Simulation summary

At the ωB97X-D3(BJ) level, the transition state for conversion of SiH2I2 and N2H4 into SiH2INHNH2 and HI by homogeneous vapor-phase protonolysis (S = 0 pathway) shows an abs(ν_imag) of 47 cm-1 and a Hirshfeld group charge Q of the atoms originating from the first reactant of -0.29 e.
According to ωB97X-D3(BJ), the transition state of the gas-phase reaction Ru(C2H5)Cp(CO) + B(OH)(OSiH3)2 → RuH(OB(OSiH3)2)(C2H5)Cp(CO) (singlet path; second reactant: a molecular model of boron's hydroxyl; surface modeled: silica) has an abs(ν_imag) of 1109 cm-1 and a Hirshfeld group charge Q of the atoms originating from the first reactant of 0.26 e.